First-principles data

When an interstitial F atom complexed with Si on the C site in 4H-silicon carbide (#186) (at the h site of C, total magnetic moment 0 μ_B for q = +1 and 1 μ_B for q = 0, metastable configuration for q = +1) is calculated with hybrid DFT (HSE06) (remark: one charge is never the lowest (negative U)), the trap level E_t − E_v (0/+) is 1.88 eV and the trap depth E_c − E_t (0/+) is 1.26 eV. We ran spin-polarized r2SCAN+rVV10 on geometries relaxed without spin on a shorted capacitor of wurtzite Ga0.67Sc0.33N (0001) between Al-ended RuAl(001) electrodes (8 cation planes thick, ordered alloy with zigzag chains of the rarer cation, CsCl-type RuAl strained to fit the film, abrupt single-domain model) (remark: the same calculation in HSE06 missed its lab check) and found that its n-type SBH (polarization away from the interface) is 1.21 eV, its electron barrier Φ_e at the interface with positive bound polarization charge is 1.01 eV, its φ_Bp at the interface where P points from the electrode into the film is 2.27 eV and its Schottky barrier for holes Φ_Bp (P toward the contact) is 2.47 eV. We ran ωB97M-V/SMD//B3LYP-D4 on B–O bond cleavage in B(OH)2-OSi(OH)3 (a borosilicate glass cluster model) by H3PO4 in aqueous solution (6 additional explicit water molecules, 1 M etchant, associative mechanism) (remark: this method missed its lab check) and found that its gas-phase electronic contribution to the activation free energy at 25 °C is -64.2 kJ mol⁻¹, its continuum solvation contribution to the Gibbs energy of activation at 25 °C is 43.3 kJ mol⁻¹, its ΔZPVE term in ΔG‡ (25 °C) is 13.0 kJ mol⁻¹, its thermal enthalpy contribution to the Gibbs free energy of activation at 25 °C is -3.7 kJ mol⁻¹ and its −TΔS contribution to ΔG‡ at 25 °C is 65.9 kJ mol⁻¹. When a N-for-O substitution complexed with a N-for-O substitution in tetragonal germanium dioxide (charge +1, spin 1/2, about C1 symmetry, nucleus: N with 1 N at 1.44 Å and 3 Ge at 1.92 to 2.08 Å, part of the defect, 1.44 Å from the atom with the most spin) is calculated with DD-PBE0 on HSE06 geometries (remark: this charge is never the stable one), the ¹⁴N isotropic hyperfine coupling constant is -1.35 MHz, the ¹⁴N anisotropic hyperfine constant b (A∥ = a + 2b) is 6.59 MHz, the ¹⁴N nuclear quadrupole coupling constant is 4.50 MHz and the local spin population from Voronoi analysis is 0.105 electrons. When a C atom (bonded to 3 H and N; C-N 1.45 Å) of intact adsorbed Sn(NMe2)4 on bare cubic TaN(100), distorted (coverage 0.65 per nm²) is calculated with r2SCAN+rVV10 (remark: the thin slab distorts; the surface is metastable, as it has a lower form; at best metastable, as a reacted form is lower), the min. C-H bond distance is 1.09 Å, the largest bond length d(C–H) is 1.10 Å and the vertical position with respect to the top non-H surface atom prior to adsorption is 5.6 Å. We ran DFT (r2SCAN) on an O atom (neighbours Zn at 2.11 Å (which has 5 O), Zn at 2.16 Å (4 O), In at 2.17 Å (5 O), In at 2.18 Å (3 O); 2.62 Å from the defect) at an O vacancy (charge 0; the missing O was bonded to 2 In and 1 Zn; nearest metals In at 1.2 Å, In at 2.1 Å, Zn at 2.2 Å, Zn at 3.1 Å and In at 3.4 Å) in amorphous In-Zn oxide (In:Zn = 5:1) (remark: such values missed their lab check; a learned potential made the glass) and found that its electric quadrupole coupling constant C_Q of the O-17 nucleus is -4.70 MHz and its EFG asymmetry parameter η is 0.04. When interstitial O at the Σ5 (210)[001] symmetric tilt grain boundary in fcc Cu (1 O per 0.14 nm² of GB, tension ⊥ GB, 0 K, fixed lateral cell, 30-site bicrystal, min. lateral size 3.6 Å, GB–GB distance 12 Å) is calculated with RPBE (remark: not checked against measurements; less sure, as a step didn't converge; a rearranged structure's, as it gave way in part first, so it may depend much on the loading steps; usually a few % past an instability), the ideal tensile strength σ_max (peak normal stress) is 10.6 GPa. When the band of the antisymmetric C-H stretch of CH3 bonded to Si (6 modes per cell) at the reacting site after the step O-H* + SiMe3(NMe2) → O-SiMe3* + HNMe2 on α-quartz SiO2(0001) covered with geminal silanols at a density of 9.7 nm⁻² (cell covering 1.4 square nanometres) is calculated with rev-vdW-DF2 (remark: such values missed their lab check in r2SCAN+rVV10; the product may have lower forms), the intensity-weighted band centre (harmonic) is 3011 cm⁻¹. When an M-phase (P21/c) Hf0.5Zr0.5O2 (011) film with 8 layers of metal ions and vacuum on both sides (Hf/Zr in alternate layers, double-sided adsorption, 1 NH3 per side, cell area 38 Å²) is calculated with r2SCAN+rVV10 (remark: not checked against measurements; sensitive to the arrangement of H), the (d_7,8 − d_bulk)/d_bulk for cation planes numbered from the face with higher E_vac is -8.2 %. When a native O interstitial complexed with a W-for-In substitution in bixbyite indium oxide (charge +3, C1 symmetry, local vibrational mode: the only one found about its light atoms, mainly a stretch of O-O) is calculated with HSE06 at r2SCAN's lattice (remark: its lab check passed, but had no case like this), the harmonic vibrational frequency is 1013 cm⁻¹. When the reaction Sn-O + NH3 → Sn-NH2 + H-O of one molecule with one Sn-O bond in vitreous ZnSnO3 (at one 1.96 Å bond between the attacked Sn (bonded to 5 O) and the leaving O (bonded to 1 Sn and 2 Zn, at 110° and 112° to the bond), selected for its low transition state) is calculated with PBE0-D3(BJ) on r2SCAN+rVV10 geometries (remark: a learned potential made the glass; the attacked bond doesn't fully break), the computed Γ–Γ gap of the periodic cell in the product configuration is 3.08 eV. We ran rev-vdW-DF2 on O2 adsorbed on a Ru(0001) slab already carrying 3.1 Me-amd per nm² (1.59 nm² cell, Me-amd: N,N'-dimethylacetamidinate) and found that its q_Bader(ads) is -1.01 e, its ΔΦ_ads is 0.11 eV and its highest harmonic wavenumber of the adsorbate is 641 cm⁻¹. When Ca on Al's site next to Zr on Al's site in α-Al2O3 (R-3c) (charge +2, spin 1, about C1 symmetry, nucleus: Al with 6 O at 1.79 to 2.16 Å, 2.16 Å from the atom with the most spin) is calculated with PBEsol on HSE06 geometries, the e²qQ/h of ²⁷Al is -7.16 MHz and the local spin population from Voronoi analysis is -0.002 electrons. When bulk ZnSe (F-43m) in which 3.12% of the zinc sites are occupied by aluminum (impurity density 6.9×10²⁰ cm⁻³) (neutral dopants arranged periodically, fixed undoped r2SCAN cell, without spin-orbit interaction) is calculated with TASK on r2SCAN geometries (remark: not checked against measurements), the electron–dopant coupling strength (RMS matrix element × cell volume, Δk = 0.55 Å⁻¹, 1.38 eV from the CB edge) is 24 eV Å³. When one Mo atom adsorbed on the Pt(111) slab with an applied equibiaxial tensile strain of 1.5% is calculated with r2SCAN+rVV10 (remark: not checked against measurements; the slab's magnetism may be an artefact), the lowest hopping diffusion barrier is 0.562 eV and the E_a for exchange with a surface atom is 0.884 eV. When F absorbed interstitially just beneath the TiSi(210) surface with Si/Ti termination (axes b < c < a, 1.0 F atoms/nm², most stable site 2.15 to 4.3 Å deep) is calculated with rev-vdW-DF2, the perpendicular height of fluorine measured from the outermost atoms of the clean surface is -4.08 Å, the shortest F–Ti distance is 2.09 Å, the shortest F–Si distance is 2.49 Å and the Bader net atomic charge Q(F) is -0.88 e.